Computed values

Formula; Space group; System; Method; Remark; Result
fluorinated monoclinic HfO2(-111), with 18.3 F per nm²; -; "ligand transfer F* + TiCl4 → Cl* + TiFCl3, which hands Cl to a top Hf atom (originally bonded to 5 F and 3 O; already with 2 Cl in place of as many F; already 2.8 Å from its original site), 1.31 nm² cell"; r²SCAN+rVV10; "the starting surface has a lower form; the surface is metastable, as it has a lower form"; new Cl–Hf bond length in the product 2.56 Å
clean w-ZnO(10-10); -; "etch step *ZnF + HF(g) → *ZnF-F + H (on 1 O), where F is shared with Zn (HF splitting its H-F bond; once the site has reacted with 1 HF), 1.34 nm² cell"; transition-state theory on r²SCAN+rVV10; "not checked against measurements; a barrierless path may exist; a higher saddle may lie on the way; a lower path may exist"; "log10 of the rate constant in s⁻¹ for reaction from the adsorbed state at 25 °C 2.2; log10 of the rate constant in s⁻¹ for reaction from the adsorbed state at 250 °C 6.8; log10 of the rate constant in s⁻¹ for reaction from the adsorbed state at 600 °C 9.2"
OH-terminated α-cristobalite SiO2(101) with 4.9 single Si-OH groups per nm²; -; "band of the O-H stretch of weakly hydrogen-bonded OH bonded to Si (the lower in wavenumber of 2 such; one mode per cell) at the reacting site after the step O-H* + MoCl5 → O-MoCl4* + HCl, 1.6 nm² cell"; rev-vdW-DF2; "such values missed their lab check in r2SCAN+rVV10; the product may have lower forms"; ν̃_harm 3525 cm-1
reactant complex (RC) of the protolysis Hf(CH3O)3F(g) + CH3OH(g) → Hf(CH3O)4(g) + HF(g); -; singlet; ωB97X-D3(BJ); -; "Hf–F distance (bond broken in the reaction) 1.95 Å; Mayer bond order of the reaction's scissile Hf–F bond 0.88; H–O distance (bond broken in the reaction) 0.97 Å; Mayer bond order of the reaction's scissile H–O bond 0.92; separation of the hafnium and oxygen atoms between which the reaction forms a bond 2.38 Å; MBO of the Hf–O bond that forms in the reaction 0.29"
WC; P-6m2; Cd on W's site; DFT-r2SCAN; -; "net Bader charge of cadmium 0.68 e; atomic magnetic moment of cadmium 0 μ_B; Ω_rel 4.4 Å³; shortest cadmium-carbon distance 2.35 Å; shortest cadmium-tungsten distance 2.81 Å"
hydroxylated α-Al2O3(0001) with 15.3 bridging OH per nm²; -; "reaction O-AlMeCl* + H2O2 → O-AlCl(OMe)* + H2O (oxidant's insertion; following O-H* + AlMe2Cl → O-AlMeCl* + CH4; the grafted Al is bonded to one O and two OH of the surface), 1.37 nm² cell"; transition-state theory on HSE06-D3(BJ)//r²SCAN+rVV10; "not checked against measurements; a structure isn't fully relaxed"; "log10 of the rate constant (s⁻¹) for reaction from the adsorbed state at 300 °C 4.6; log10 of the rate constant (s⁻¹) for reaction from the adsorbed state at 400 °C 5.9"
CoCp(CO)2 adsorbed on Si-terminated CoSi2(111) precovered with 8.1 Cl per nm²; -; 1.49 nm² cell; RPBE//rev-vdW-DF2; "the same calculation in rev-vdW-DF2 missed its lab check on clean surfaces; the surface itself rearranges"; adsorption energy E_ads (negative = bound) 0.11 eV
amorphous InGaZnO4 with 6.9 OH per nm²; -; "C atom (in C12H29N3Ta; bonded to 3 H and C; one of 7 alike) of the adsorbed product of the step O-H* + Ta(NtBu)(NEt2)3 → O-Ta(NtBu)(NEt2)2* + HNEt2, coverage 0.86 per nm²"; r²SCAN ΔSCF on r²SCAN+rVV10 geometries; "not checked against measurements; one small patch, and a learned potential made the glass; the surface is metastable, as it has a lower form; the product may have lower forms"; "core-level C 1s binding-energy shift (relative to C bonded to 3 H and C in gaseous Ta(NtBu)(NEt2)3, C-C 1.53 Å) -0.40 eV; initial-state part of the C 1s shift (relative to C bonded to 3 H and C in gaseous Ta(NtBu)(NEt2)3, C-C 1.53 Å) 0.27 eV; final-state (screening) part of the C 1s shift (relative to C bonded to 3 H and C in gaseous Ta(NtBu)(NEt2)3, C-C 1.53 Å) -0.67 eV"
gaseous SeCl(NCO); -; name: chloro(isocyanato)selenium; binary-encounter-Bethe (BEB) theory on G0W0 levels//ωB97X-D3(BJ); not checked against measurements; "kiz (Maxwellian, Te = 2 eV) 3e-16 m³/s; kiz (Maxwellian, Te = 3 eV) 2.3e-15 m³/s; kiz (Maxwellian, Te = 5 eV) 1.5e-14 m³/s; kiz (Maxwellian, Te = 10 eV) 7.9e-14 m³/s"
Mg_2 on clean AlN(10-10); -; lowest form found, unreacted with the surface; r²SCAN+rVV10; "this method missed its lab check; the program warned about an electronic state"; "Eb = [n E_adatom/slab − E_cluster/slab − (n − 1) E_slab]/n 0.10 eV; adatom detachment energy (one atom, final state an isolated adatom) 0.20 eV; formation energy per atom relative to the bulk metal 0.18 eV; cluster binding energy per atom with respect to atoms in vacuum (> 0 if bound) 1.63 eV"
reaction MoH2(Cp)* → MoH(Cp)* + H* on Mo(321); -; -; harmonic transition-state theory on rev-vdW-DF2; this method missed its lab check on barriers; "log10 of the forward rate coefficient in s⁻¹ at 200 °C 10.7; log10 of the forward rate coefficient in s⁻¹ at 300 °C 11.1; log10 of the forward rate coefficient in s⁻¹ at 400 °C 11.5; log10 of the backward rate constant in site⁻¹ s⁻¹ at 300 °C and unit coverages 9.6"
amorphous ternary oxide containing gallium and zinc in a mole ratio of 1 to 5; -; "Zn atom (bonded to 4 O; 2.14 Å from the defect) at an O vacancy (charge +2; the missing O was bonded to 1 Ga and 2 Zn; nearest metals Ga at 1.8 Å, Zn at 2.1 Å, Zn at 2.5 Å, Zn at 3.2 Å and Zn at 3.6 Å)"; DFT-r2SCAN; "such values missed their lab check; a learned potential made the glass"; "⁶⁷Zn NMR quadrupolar coupling parameter C_Q 38.6 MHz; asymmetry parameter η of the electric field gradient tensor 0.71"
Ga-P bond breaking by H3PO4(aq) in GaP modeled as a Ga(OH)2(H2O)-PH2 cluster; -; 1 further explicit water, etchant at 1 mol/L, a path on which the metal first binds the new group; ωB97M-V/C-PCM//B3LYP-D4; "this method missed its lab check; includes the metal's uptake of water; the metal may hold too few waters"; "reactant-complex free energy at 25 °C, referenced to the free reactants -32.9 kJ/mol; ΔG of TS1 for Ga-O bond formation at 25 °C with respect to the separate reactants 8.9 kJ/mol; Gibbs free energy of the first intermediate (bond intact, new non-water ligand on the metal) relative to the separated reactants at 25 °C -41.7 kJ/mol; Gibbs free energy of TS2 (2 H transfers) relative to the separated reactants at 25 °C 17.9 kJ/mol; Gibbs free energy of the second intermediate (bond intact, new non-water ligand on the metal) relative to the separated reactants at 25 °C -22.6 kJ/mol; ΔGPC relative to isolated reactants (T = 25 °C) -44.3 kJ/mol"
HfSiO4; I41/amd; Fe-on-Hf substitution, charge 0, spin 3, about C1 symmetry, nucleus: O with 1 Si at 1.64 Å, 1 Fe at 2.11 Å and 1 Hf at 2.24 Å, 2.11 Å from the atom with the most spin; PBEsol on HSE06 geometries; "the ground state is unsure; not a gapped ground state in this method"; "isotropic ¹⁷O HFCC -11.1 MHz; electron–nuclear dipolar coupling constant T for ¹⁷O (A∥ = A_iso + 2T) -1.40 MHz; quadrupolar coupling constant χ of oxygen-17 3.63 MHz; ∫(ρ↑ − ρ↓) dV over the atom's Voronoi cell 0.117 electrons"
the reaction Rh(MeCp)(chd)(g) + 53/2 N2O(g) → Rh(s) + 12 CO2(g) + 5 H2(g) + 53/2 N2(g) + 5/2 H2O(g); -; chd: 1,3-cyclohexadiene; CCSD(T) with measured sublimation enthalpies; -; heat of reaction at 298 K (ΔH) -80.78 eV
Al4Sb3As; P-43m; Se on As's site, an ordered alloy, with the pure elements as reservoirs; r²SCAN+rVV10 with HSE06 band edges; not checked against measurements; "defect formation energy E^f for a mid-gap Fermi level -0.14 eV; favored charge state for the Fermi level at the gap center 1 e"